First-principles data

Calculations on an O atom (bonded to 1 In and 2 Ga; 2.57 Å from the defect) at interstitial H (charge +1; as a hydroxyl; nearest metals Ga at 2.4 Å, In at 2.8 Å, Ga at 2.8 Å, Ga at 3.0 Å and In at 3.1 Å) in amorphous mixed oxide of indium, gallium and zinc in the atomic proportions 1:4:1 with r2SCAN (remark: not checked against measurements; a learned potential made the glass; without the cell's charged background, about 0.2 eV higher per unit of positive charge; with the core hole its sign may differ) yield an initial-state O 1s binding-energy shift (relative to its element's mean in the defect-free film) of 0.49 eV and an initial-state O 1s binding-energy shift (relative to the same atom without the defect) of 0.18 eV.
Calculations on an O atom (bonded to 3 Ga; 3.94 Å from the defect) at an O vacancy with one H 2.9 Å away (charge -1; as H on metal; the missing O was bonded to 3 Ga; the metals nearest to the vacant site are Ga at 1.5 Å, Ga at 1.6 Å, Ga at 2.1 Å, Ga at 3.1 Å and Ga at 3.5 Å) in amorphous Ga-Zn mixed oxide with a molar Ga-to-Zn ratio of 5:1 with r2SCAN (remark: not checked against measurements; a learned potential made the glass; metals trap two of the electrons; without the cell's charged background, about 0.2 eV higher per unit of positive charge; with the core hole its sign may differ) yield an initial-state O 1s binding-energy shift (relative to its element's mean in the defect-free film) of 0.48 eV and an initial-state O 1s binding-energy shift (relative to the same atom without the defect) of -0.26 eV.
Calculations on an O atom (bonded to 1 In and 3 Zn; 3.05 Å from the defect) at two interstitial H from a split H2 (charge 0; as one H on metal and a hydroxyl; the metals nearest to either H are Zn at 1.7 Å, Zn at 1.7 Å, Zn at 2.3 Å, Ga at 2.4 Å and Ga at 2.6 Å) in a-InGaZnO4 at a low density of 5.53 g/cm³ with r2SCAN (remark: not checked against measurements; a learned potential made the glass; with the core hole its sign may differ) yield an initial-state O 1s binding-energy shift (relative to its element's mean in the defect-free film) of 0.27 eV and an initial-state O 1s binding-energy shift (relative to the same atom without the defect) of 0.15 eV.